First-principles data

compound, symmetry, system, method, result
Sn8GeSi7, P-4, "In_Sn defect (site 2 of 4), on 1 of 16 sublattice sites", PBEsol, computed gap between filled and empty levels 0.000 eV
YAgZrS4, Imma, "As_S defect (next to 1 Ag, 2 Y and 1 Zr), on 1 of 16 sublattice sites", HSE06, computed gap between filled and empty levels 0.000 eV
chalcopyrite CuBSe2, I-42d, "Pd_Cu defect, Pd doping level: 6.25%", HSE06, computed gap between filled and empty levels 1.160 eV; net spin moment of the cell 1 μB; largest spin moment on one atom 0.526 μB
germanium-III, -, "Be_Ge defect (site 2 of 2), on 1 of 24 sublattice sites", optB86b-vdW, computed gap between filled and empty levels 0.000 eV
Ga2Al4N3P3, Cm, "P_Ga^{0} defect (4-fold site), cell size N_atoms = 24", LDA, computed gap between filled and empty levels 0.031 eV
InSiTe3, P-31m, "Rh_Te defect, Rh doping level: 16.7%", HSE06+D3(BJ), computed gap between filled and empty levels 0.000 eV
Ga3Al2N2As3, Cm, -, optB86b-vdW, computed gap between filled and empty levels 0.000 eV
Li3H3N2, Pm, "V_N^{0} defect (4-fold site), cell size N_atoms = 32", r2SCAN, computed gap between filled and empty levels 0.717 eV